Computed values

compound & system & method & remark & result \\
\hline
α-cristobalite SiO2(101) with 4.9 single silanols per nm² & C atom (bonded to 3 H and C; one of 10 alike) of intact adsorbed Sr(C5Me5)2, coverage 0.61 per nm² & HSE06 ΔSCF on r2SCAN+rVV10 geometries & not checked against measurements; at best metastable, as a reacted form is lower & core-level C 1s binding-energy shift (relative to C bonded to 3 H and C in gaseous Sr(C5Me5)2) -1.03 eV \\
hydroxylated monoclinic HfO2(-111), with 2.3 terminal OH and 2.3 bridging OH per nm² & C atom (in C8H20N2OTa; bonded to 3 H and C; C-C 1.53 Å; one of 3 alike) of the adsorbed product of the step O-Ta(NtBu)(NEt2)2* + H2O → O-Ta(NtBu)(NEt2)(OH)* + HNEt2 (earlier: Ta(NtBu)(NEt2)3 binds at O-H and loses NEt2 as HNEt2), coverage 0.76 per nm² & HSE06 ΔSCF on r2SCAN+rVV10 geometries & not checked against measurements; the product may have lower forms & core-level C 1s binding-energy shift (relative to C bonded to 3 H and C in gaseous Ta(NtBu)(NEt2)3, C-C 1.53 Å) -0.17 eV \\